Simulation summary

We ran r²SCAN on Nd₂Fe₁₅Co₂ (space group #166) and found that its volumetric mass density is 7.73 g/cc, its energy relative to competing phases is 110 meV per atom and its DOS at EF is 0.64 per eV per atom.

When Hg3BeSe4 (space group I-42m) is calculated with r²SCAN, the volumetric mass density is 7.47 g/cc, the energy relative to competing phases is 29 meV per atom and the cohesive energy Ec is 2.31 eV/atom.

When HfZr2N (space group Cmc21) is calculated with r²SCAN, the volumetric mass density is 8.69 g/cc, the energy relative to competing phases is 16 meV per atom, the cohesive energy Ec is 6.66 eV/atom and the DOS at EF is 0.61 per eV per atom.

We ran r²SCAN on Pt₃Al (space group #221) and found that its volumetric mass density is 17.28 g/cc, its energy relative to competing phases is 17 meV per atom, its cohesive energy Ec is 5.88 eV/atom and its DOS at EF is 0.69 per eV per atom. In the lab, Pt3Al (phase not stated) shows a density of 17.453 g/cm³ (X-ray).

We ran r²SCAN on Ca₅Ga₆O₁₄ (space group #36) and found that its volumetric mass density is 4.13 g/cc, its energy relative to competing phases is 2 meV per atom and its cohesive energy Ec is 5.28 eV/atom.

When Ti₂ZnGe₃ (space group #38) is calculated with GGA-PBEsol, the volumetric mass density is 6.84 g/cc, the energy relative to competing phases is 24 meV per atom and the DOS at EF is 0.51 per eV per atom.

We ran r²SCAN on K₃TbCl₆ (space group #14) and found that its volumetric mass density is 2.61 g/cc and its energy relative to competing phases is 8 meV per atom.

When Li2LaNb2O7 (space group I4/mmm) is calculated with r²SCAN, the volumetric mass density is 5.21 g/cc, the energy relative to competing phases is 54 meV per atom, the cohesive energy Ec is 6.29 eV/atom and the DOS at EF is 0.10 per eV per atom.

When Hf₄GaC₂ (space group #63) is calculated with r²SCAN, the volumetric mass density is 12.19 g/cc, the energy relative to competing phases is 35 meV per atom, the cohesive energy Ec is 7.05 eV/atom and the DOS at EF is 0.41 per eV per atom.

When KAg₃Zn₂ (space group #191) is calculated with r²SCAN, the volumetric mass density is 6.62 g/cc, the energy relative to competing phases is 40 meV per atom, the cohesive energy Ec is 2.08 eV/atom and the DOS at EF is 0.49 per eV per atom.

When FeGe₃ (space group #2) is calculated with r²SCAN, the volumetric mass density is 7.17 g/cc, the energy relative to competing phases is 277 meV per atom, the cohesive energy Ec is 3.82 eV/atom and the DOS at EF is 0.24 per eV per atom.

We ran r2SCAN+rVV10 on BaPdIn2 (space group Cmcm) and found that its volumetric mass density is 7.37 g/cc, its energy relative to competing phases is -2 meV per atom, its cohesive energy Ec is 3.68 eV/atom and its DOS at EF is 0.41 per eV per atom.

We ran r²SCAN on LaBiF6 (space group Amm2) and found that its volumetric mass density is 6.90 g/cc, its energy relative to competing phases is 22 meV per atom and its cohesive energy Ec is 4.97 eV/atom.

When PdAsSe (space group P213) is calculated with r²SCAN, the volumetric mass density is 7.46 g/cc, the energy relative to competing phases is -49 meV per atom, the cohesive energy Ec is 3.55 eV/atom and the DOS at EF is 0.52 per eV per atom. Experiment gives PdAsSe (kalungaite, Pa-3) a density of 7.59 g/cm³ (calculated from X-ray cell, natural mineral).

When YRh₆P₄ (space group #174) is calculated with r²SCAN, the volumetric mass density is 8.76 g/cc, the energy relative to competing phases is 47 meV per atom, the cohesive energy Ec is 5.56 eV/atom and the DOS at EF is 0.39 per eV per atom.

We ran r²SCAN on YAuO2 (space group P63/mmc) and found that its volumetric mass density is 8.00 g/cc, its energy relative to competing phases is 59 meV per atom and its cohesive energy Ec is 5.75 eV/atom.